[DFT (r2SCAN)] La2MgZnS5 (No. 36), T = 300 K: a-axis lattice thermal conductivity of a single 100 nm grain = 2.5 W/mK, b-axis κ_ph within one 100 nm crystallite = 1.4 W/mK, c-axis κ_ph within one 100 nm crystallite = 1.3 W/mK
[r²SCAN+rVV10] Cs2Li2ThTe4 (No. 12), T = 300 K: a-axis lattice thermal conductivity of a single 100 nm grain = 0.85 W/mK, b-axis κ_ph within one 100 nm crystallite = 1.3 W/mK, c-axis κ_ph within one 100 nm crystallite = 0.67 W/mK
[DFT (r2SCAN)] KSbO3 (R-3), at 600 K: a-axis lattice thermal conductivity of a single 100 nm grain = 3.2 W/mK, b-axis κ_ph within one 100 nm crystallite = 3.2 W/mK, c-axis κ_ph within one 100 nm crystallite = 1.1 W/mK
[DFT (r2SCAN)] zinc metagermanate (No. 62), T = 300 K: a-axis lattice thermal conductivity of a single 100 nm grain = 5.2 W/mK, b-axis κ_ph within one 100 nm crystallite = 4.9 W/mK, c-axis κ_ph within one 100 nm crystallite = 4.6 W/mK
[DFT (r2SCAN)] EuAl2S4 (Cccm), at 600 K: a-axis lattice thermal conductivity of a single 100 nm grain = 3.4 W/mK, b-axis κ_ph within one 100 nm crystallite = 0.86 W/mK, c-axis κ_ph within one 100 nm crystallite = 0.83 W/mK
[r²SCAN+rVV10] Ba12FeSi3S20 (No. 6), T = 600 K: a-axis lattice thermal conductivity of a single 100 nm grain = 0.53 W/mK, b-axis κ_ph within one 100 nm crystallite = 0.60 W/mK, c-axis κ_ph within one 100 nm crystallite = 0.50 W/mK
[DFT (r2SCAN)] potassium metaarsenite (No. 57), T = 300 K: a-axis lattice thermal conductivity of a single 100 nm grain = 0.55 W/mK, b-axis κ_ph within one 100 nm crystallite = 1.2 W/mK, c-axis κ_ph within one 100 nm crystallite = 4.5 W/mK
[r²SCAN+U] MnSc2CrO6 (No. 14), T = 600 K: a-axis lattice thermal conductivity of a single 100 nm grain = 3.6 W/mK, b-axis κ_ph within one 100 nm crystallite = 4.2 W/mK, c-axis κ_ph within one 100 nm crystallite = 2.7 W/mK